Simulation summary

ThSnSe (P4/nmm), (001) surface by RPBE => adsorption energy of OH by RPBE -1.02 eV